Calculated properties

Compound, System, Functional, Remark, ⁶⁷Zn quadrupolar coupling constant C_Q [MHz]
amorphous In-Zn oxide (In:Zn = 1:1), "Zn atom (bonded to 4 O; 2.87 Å from the defect) at an O vacancy holding two H (charge 0; as two H on metals; the missing O was bonded to 2 In and 1 Zn; nearest metals Zn at 1.9 Å, In at 2.0 Å, In at 2.1 Å, In at 3.1 Å and In at 3.4 Å)", LAK on r2SCAN geometries, such values missed their lab check; a learned potential made the glass; includes a lasting rearrangement of the glass, -19.8
amorphous In-Zn oxide (In:Zn = 1:2), "Zn atom (bonded to 5 O; 2.45 Å from the defect) at interstitial H (charge -1; as a hydroxyl; nearest metals Zn at 2.4 Å, Zn at 2.5 Å, In at 2.6 Å, In at 2.6 Å and In at 2.8 Å)", LAK on r2SCAN geometries, "such values missed their lab check; a learned potential made the glass; it may ionize in a larger cell; metals trap two of the electrons, and in HSE06 such forms are almost never as stable as charge +1; includes a lasting rearrangement of the glass", -13.4
amorphous In-Zn oxide (In:Zn = 1:5), "Zn atom (bonded to 4 O at 1.95 to 2.00 Å) (the higher in coupling of 2 such), defect-free, quenched sample 1", LAK on r2SCAN geometries, such values missed their lab check; a learned potential made the glass, 14.4
amorphous In-Ga-Zn oxide (In:Ga:Zn = 3:1:2), "Zn atom (bonded to 4 O; 3.58 Å from the defect) at an O vacancy holding one H (charge -1; as H on metal; the missing O was bonded to 3 In and 1 Zn; nearest metals Zn at 1.7 Å, In at 2.1 Å, In at 2.4 Å, In at 2.5 Å and In at 3.5 Å)", HSE06 on r2SCAN geometries, "such values missed their lab check; a learned potential made the glass; it may ionize in a larger cell; metals trap two of the electrons, and in HSE06 such forms are almost never as stable as charge +1", -27.0